Calculated properties

Within G0W0@ωB97X-D3(BJ)//ωB97X-D3(BJ), gaseous Ir(MeCp)(cod) (name: (1,5-cyclooctadiene)(methylcyclopentadienyl)iridium) (remark: not checked against measurements) is found to have an ionisation energy of occupied level 31, counted from the highest, degenerate levels grouped of 25.4 eV and an ionisation energy of occupied level 32, counted from the highest, degenerate levels grouped of 27.1 eV.
Within G0W0@ωB97X-D3(BJ)//ωB97X-D3(BJ), gaseous CuH(acac) (name: (acetylacetonato)hydridocopper) (remark: not checked against measurements) is found to have an ionisation energy of occupied level 31, counted from the highest, degenerate levels grouped of 19.6 eV, an ionisation energy of occupied level 32, counted from the highest, degenerate levels grouped of 22.8 eV, an ionisation energy of occupied level 33, counted from the highest, degenerate levels grouped of 24.2 eV, an ionisation energy of occupied level 34, counted from the highest, degenerate levels grouped of 24.9 eV and an ionisation energy of occupied level 35, counted from the highest, degenerate levels grouped of 31.8 eV.